| formula | space group | case | theory | remark | result |
|---|---|---|---|---|---|
| perovskite SrTiO3 with 7 Zr for Ti in 8 formula units | - | one quasi-random cell, stress-free, space group P-1, pseudocubic axes a ≤ b ≤ c, single domain at 0 K and fixed strain | LDA | not checked against measurements; omits the quantum motion that keeps real SrTiO3 non-polar | effective k value along b over ±1 MV/cm 53.5; change in polarization along b on applying 1 MV/cm 4.65 μC/cm2; stored energy density at 1 MV/cm along the b axis 2.25 J/cm³ |
| gaseous Ta(NH2)4⁺ | - | singlet, cation of: tetraamidotantalum | ωB97X-D3(BJ) | - | Ta(center)–N(ligand) distance 1.939 angstrom; smallest N–Ta–N bond angle 109 deg; max. bond angle N-Ta-N 110 deg |
| hydrogenated amorphous silicon carbonitride (SiCN:H) with 21% H (modelled as Si46N32C26H28) | - | reaction Si-N + NH3 → Si-NH2 + H-N of one molecule with one Si-N bond, at one 1.84 Å bond picked for a low transition state, with the attacked Si bonded to 1 N and 3 C, and the leaving N to 3 Si at angles of 84° and 132° to the bond, with the molecule beside it, before it reacts | r2SCAN+rVV10 | the glass is a bond-switching model | Si(attacked)–N(leaving) distance 1.91 angstrom; d(Si–N) between the attacked atom and the N from the molecule 2.00 angstrom; interatomic distance between the reacting molecule's N and the migrating H 1.02 angstrom; distance d(N–H) between the leaving and transferred atoms 2.25 angstrom |
| isolated neutral Ne–In atom pair | - | lowest electronic state found | scalar-relativistic r2SCAN | - | energy of the next electron configuration found above the lowest at 2.6 Å separation 0.49 eV; energy of the next electron configuration found above the lowest at 2.8 Å separation 0.33 eV; energy of the next electron configuration found above the lowest at 3 Å separation 0.22 eV |
| tetragonal (P42/nmc) Hf0.5Zr0.5O2 with Zn on 9.38% of the cation sites and compensating vacancies on 4.69% of the O sites | - | stress-free, one quasi-random Zr15Hf14Zn3O61 cell | r²SCAN | the same calculation in r2SCAN+rVV10 missed its lab check; the tetragonal cell is distorted, and is tetragonal only on average | one third of the trace of the static dielectric tensor at fixed strain 26.6; minimum principal static dielectric constant (clamped, constant strain) 24.1; intermediate principal value of the clamped static dielectric tensor 27.0; highest principal static k value at fixed strain 28.6 |
| hydrogenated amorphous silicon carbonitride (SiCN:H) with 39% H (modelled as Si36N22C28H54) | - | reaction Si-N + HF → Si-F + H-N of one molecule with one Si-N bond, at one 1.73 Å bond picked as typical, with the attacked Si bonded to 1 H and 3 N, and the leaving N to 3 Si at angles of 100° and 131° to the bond | r2SCAN+rVV10 | the glass is a bond-switching model | zero-point shift in the energy of the molecular precursor state at the bond (free gas and empty glass as reference) 0.07 eV |
| non-polar orthorhombic (Pbcn) HfO2 with La on 6.25% of the cation sites and Nb on 6.25% of the cation sites | - | stress-free, one quasi-random Hf28La2Nb2O64 cell | r2SCAN+rVV10 | - | average Bader charge of La 2.17 e; average Bader charge of Hf 2.73 e; average Bader charge of Nb 2.89 e; average Bader charge of O -1.35 e |
| amorphous In-Ga-Zn oxide (In:Ga:Zn = 2:1:3) | - | O atom (bonded to 1 In and 3 Zn; 2.74 Å from the defect) at an O vacancy holding two H (charge 0; as two H on metals; the missing O was bonded to 1 In and 2 Zn; nearest metals Zn at 2.2 Å, In at 2.2 Å, Zn at 2.4 Å, In at 2.9 Å and Zn at 3.2 Å) | r²SCAN | such values missed their lab check; a learned potential made the glass | ¹⁷O QCC (C_Q) -1.25 MHz; EFG asymmetry parameter η 0.62 |
| Ga-adatom-stabilized clean GaN(000-1)-(2×2) surface | - | reaction NH3(g) → NH2* + H* (dissociative adsorption; NH2 goes to the Ga adatom and H to the N rest atom) at an adatom and the nearest rest atom (bare Ga and bare N), 1.05 nm² cell | r2SCAN+rVV10 | this method missed its lab check on barriers | activation barrier relative to the adsorbed state 0.22 eV; saddle-point energy relative to the separated reactants -1.25 eV; reverse activation barrier Ea(rev) 1.59 eV |
| the reaction C2H2* → 2 CH* on Cu(111) | - | - | rev-vdW-DF2 | this method missed its lab check; the saddle has no imaginary mode on a rigid slab | activation barrier relative to the adsorbed reactant 2.08 eV; transition-state energy relative to the gas-phase reactant 0.61 eV |
| tetragonal (P42/nmc) HfO2:Mg with Mg at a cation-site fraction of 3.12% and compensating V_O at an O-site fraction of 1.56% | - | clamped to the polar phase's (111) plane at +2% biaxial strain, in its own lowest orientation, one quasi-random Hf31MgO63 cell | LDA | not checked against measurements; the tetragonal cell is distorted, and is tetragonal only on average | ε∞ (mean) 5.04 |
| Lu4NiGa12 intermetallic | Im-3m | r2SCAN structure | LAK + Boltzmann transport with a constant mean free path | the same calculation in r2SCAN missed its lab check; the mean Hall coefficient's sign depends on the scattering that is assumed | initial slope dρ_H/dB of the ordinary Hall resistivity at 295 K (negative if electron-like) -7.70 ×10⁻¹⁰ m³/C |
| a C dangling bond (backed by three Si) near the interface of SiO2 on the polar faces of 4H-SiC | - | 0.8 Å into the 4H-SiC from interface 2, the C face, (000-1), of 4H-SiC against SiO2, total charge 0, reaction: C-H → bare C + H in a nearby bond | HISS + transition-state theory with a kT/h prefactor | one path at one site in one model; the same calculation in HSE06 missed its lab check | decadic logarithm of the forward rate constant in 1/s, corrected for zero-point energy, at 125 °C -34.7; decadic logarithm of the forward rate constant in 1/s, corrected for zero-point energy, at 400 °C -15.0 |
| non-crystalline In-Zn oxide of metal composition In:Zn = 1:1 | - | Zn atom (bonded to 4 O; 2.59 Å from the defect) at interstitial H (charge -1; as a hydroxyl; nearest metals Zn at 2.4 Å, Zn at 2.6 Å, Zn at 2.7 Å, Zn at 2.7 Å and Zn at 2.9 Å) | r²SCAN | not checked against measurements; a learned potential made the glass; it may ionize in a larger cell; metals trap two of the electrons, and in HSE06 such forms are almost never as stable as charge +1; includes a lasting rearrangement of the glass; without the cell's charged background, about 0.2 eV higher per unit of positive charge; with the core hole its sign may differ | Zn 1s binding energy shift in the initial-state approximation, relative to the Zn mean in the pristine film 0.17 eV; change in the atom's initial-state Zn 1s binding energy on introducing the defect -0.05 eV |
| freestanding 1T-PtS2 monolayer with one Bi adatom | - | - | HSE06 | such sites, shapes and spins missed their lab check | h_Bi above the outer atomic plane (q = +1) 2.56 angstrom; Bader charge of the Bi atom in charge state +1 0.66 e; μ_spin, net, at charge 0 1 μB; nearest-neighbour Bi–S distance in charge state 0 2.50 angstrom; Bader charge of the Bi atom in charge state 0 0.83 e; μ_spin, net, at charge -1 0.0 μB |
| interstitial H in amorphous In-Ga oxide (In:Ga = 3:1) | - | 180-atom sample no. 4 | r2SCAN + transition-state theory | a learned potential made the glass; not checked against measurements | proton/deuteron diffusivity ratio (100 °C) 4.3; proton/deuteron diffusivity ratio (200 °C) 2.7; proton/deuteron diffusivity ratio (300 °C) 2.1; proton/deuteron diffusivity ratio (400 °C) 1.8 |
| zinc-blende gallium arsenide | - | interstitial Zn (Zn_i) | HSE06 | a lower state may be missing; spin-orbit coupling matters here, and is left out; this method missed its lab check | double donor level (+/2+) above Ev 0.97 eV; double donor level (+/2+) below Ec 0.39 eV; donor level (0/+) above Ev 1.24 eV; donor level (0/+) below Ec 0.11 eV |
| low-density a-InGaZnO4 (ρ = 4.75 g/cm³) | - | O atom (bonded to 2 In and 1 Ga; to 2 In, 1 Ga and 1 Zn without the defect; 2.91 Å from the defect) at interstitial H (charge -1; as H on metal; nearest metals Ga at 1.6 Å, In at 2.9 Å, Zn at 2.9 Å, In at 3.1 Å and Zn at 3.1 Å) | HSE06 on r2SCAN geometries | such values missed their lab check; a learned potential made the glass; the structure isn't a minimum in HSE06; usually not the lowest form at this charge; includes a lasting rearrangement of the glass | ¹⁷O QCC (C_Q) 4.79 MHz |
| elementary step PF3* → PF2* + F* on the Si-terminated (011) surface of IrSi (axes b < a < c) | - | - | optB88-vdW//rev-vdW-DF2 | not checked against measurements | reaction energy relative to isolated adsorbed species, without coadsorbate interactions -1.17 eV |
| diamond-cubic germanium | - | substitutional Si (Si_Ge), neutral, 1e20 defects/cm³ | HSE06 (partly with r2SCAN force constants) + T-matrix and Boltzmann transport | the same calculation in r2SCAN missed its lab check | mean phonon-defect scattering rate τ⁻¹ at a frequency of 0.5 THz 0.0041 ns⁻¹; mean phonon-defect scattering rate τ⁻¹ at a frequency of 1 THz 0.069 ns⁻¹; mean phonon-defect scattering rate τ⁻¹ at a frequency of 1.5 THz 0.43 ns⁻¹; mean phonon-defect scattering rate τ⁻¹ at a frequency of 2 THz 3.2 ns⁻¹; mean phonon-defect scattering rate τ⁻¹ at a frequency of 3 THz 25 ns⁻¹; mean phonon-defect scattering rate τ⁻¹ at a frequency of 4 THz 45 ns⁻¹ |
| short-circuited Pd/PbTiO3/Pd heterostructure (tetragonal P4mm film, all layers (001)-oriented) | - | 16 cation planes thick, ending in TiO2 below and PbO above, fcc Pd strained to fit the film, abrupt single-domain model, polarized away from the top interface | LDA on r2SCAN+rVV10 geometries | the same calculation in HSE06 missed its lab check; carriers spilled into the film in r2SCAN+rVV10, so barriers and fields reflect a pinned band edge, not the interface | Schottky barrier for electrons ΦBn (P away from the contact) 1.18 eV; EC − EF at the interface that the polarisation points towards -0.15 eV; hole injection barrier at the electrode from which the polarization points away 0.36 eV; hole Schottky barrier height with polarization pointing toward the interface 1.68 eV |
| HfO2:Ce (Pca2₁, Ce on 6.25% of cation sites) | - | clamped to the polar phase's (111) plane at -3% biaxial strain, in its own lowest orientation, one quasi-random Hf30Ce2O64 cell | r2SCAN+rVV10 | not checked against measurements | minimum pseudocubic lattice parameter 5.006 angstrom; second-longest pseudocubic lattice parameter 5.027 angstrom; longest pseudocubic lattice parameter 5.177 angstrom |
| T-phase (P42/nmc) Hf0.5Zr0.5O2 (101) film with 2 layers of metal ions and vacuum on both sides | - | indexed on a 3.6 × 3.6 × 5.2 Å cell, Hf and Zr in alternate planes, in-plane lattice relaxed, with areas as cut, bare | r2SCAN+rVV10 | not checked against measurements; the film left that phase as it relaxed, and what it became depends on the search | effective coordination number (ECN) in cation layer 1 from the surface, top and bottom averaged 6.9 |
| amorphous WO3 with an OH density of 4.1 nm⁻², as a model of native W oxide | - | reaction O-[C3H9Si]* + MoCl5 → O-MoCl4* + [C3H9Si]Cl at a full inhibitor layer of (dimethylamino)trimethylsilane (bound by SiMe3(NMe2) + H* → SiC3H9* + C2H7N; 2.7 per nm²), less one molecule per cell,, 1.46 nm² cell | rev-vdW-DF2//r2SCAN+rVV10 | not checked against measurements; an unconfirmed saddle; one patch of a glass that a learned potential made | ETS − E(separated reactants) 1.87 eV; activation energy from the adsorbed state 2.59 eV |
| isolated neutral Be–P atom pair | - | lowest electronic state found, relative to the separate atoms | scalar-relativistic Hartree-Fock | not checked against measurements | interaction potential at an internuclear distance of 0.7 Å 73.29 eV; interaction potential at an internuclear distance of 0.8 Å 49.13 eV; interaction potential at an internuclear distance of 0.9 Å 34.31 eV; interaction potential at an internuclear distance of 1 Å 24.20 eV; interaction potential at an internuclear distance of 1.1 Å 16.78 eV; interaction potential at an internuclear distance of 1.2 Å 11.34 eV |
| amorphous Al2O3 film surface with an areal OH density of 7.2/nm² | - | reaction MoCl5 → MoCl4* + Cl* at a full inhibitor layer of benzotriazole (bound by benzotriazole + OH* → C6H4N3* + H2O; 3.6 per nm²), less one molecule per cell,, 1.11 nm² cell, gas at 10 Pa | transition-state theory on r2SCAN+rVV10 | not checked against measurements; a product has no bond to the surface, and might desorb; an unconfirmed saddle; one patch of a glass that a learned potential made; other bonds change too; the slab has a lower form; with estimated vibrations | common logarithm of the rate coefficient for the reverse process (per second) at 400 °C 1.6 |
| face-centered cubic palladium | - | - | RPBE//rev-vdW-DF2 | only collinear orders in a small cell were searched | total magnetization per formula unit 0.33 μB; maximum local magnetic moment 0.33 μB |
| SiH2SiH2(ads) → 2 SiH2(ads) on CoSi2(111) with Si termination | - | - | harmonic transition-state theory on optB88-vdW//rev-vdW-DF2 | the same calculation in rev-vdW-DF2 missed its lab check on barriers; a bond is so stretched that an adsorbate may be little more than its pieces; no saddle was found on the path | log10(kf/s⁻¹) at 200 °C 13.0; log10(kf/s⁻¹) at 300 °C 13.1; log10(kf/s⁻¹) at 400 °C 13.1 |
| reaction Ru(tmm)(CO)3* + O* → Ru(CO)3* + CH2C(CH2)CH2O* on Ru(10-15) | - | tmm: trimethylenemethane | harmonic transition-state theory on r2SCAN+rVV10//rev-vdW-DF2 | the same calculation in rev-vdW-DF2 missed its lab check on barriers; the saddle is only one stage's, and another may be higher; a much lower path may exist; DFT didn't follow the whole path | log10 of the forward rate constant in site⁻¹ s⁻¹ at 200 °C and unit coverages -19.4; log10 of the forward rate constant in site⁻¹ s⁻¹ at 300 °C and unit coverages -13.8; log10 of the forward rate constant in site⁻¹ s⁻¹ at 400 °C and unit coverages -9.8; log10(k_rev/s⁻¹) at 300 °C, per site at unit coverages -10.8 |
| cubic STO | Pm-3m | H substitutional on O (H_O) | r2SCAN with HSE06 band edges | a further charge may be stable; this method missed its lab check | highest stable charge q 1 e; lowest value of q among the stable charge states 0.00 e |
| nitrided SiO2 on Si(001) | - | Si dangling bond (backed by three Si, a model of the Pb1 centre) near the interface, 0.6 Å into the Si from interface 2 | TASK | one site in one model; the same calculation in HSE06 failed its lab check | (0/-1) charge transition level above the Si VBM 0.64 eV |
| undercoordinated Si atom (two bonds to O, one to Si, one dangling) near the boundary between SiO2 and the (110) surface of Si0.75Ge0.25 strained to a Si substrate | - | 1.4 Å into the amorphous SiO2 from interface 1, total charge 0, reaction: Si• + H2 → Si-H + H | RPBE | one path at one site in one model; the released atom ends up bonded, not free; the same calculation in HSE06 missed its lab check | initial-state energy relative to the isolated neutral dangling bond and gas-phase H2 0.38 eV; energy of the transition state with respect to the neutral dangling bond plus free H2 1.42 eV; formation energy of the final state from the neutral dangling bond and gas-phase H2 0.42 eV; asymptotic reaction energy (separated reactants to separated products) 1.00 eV |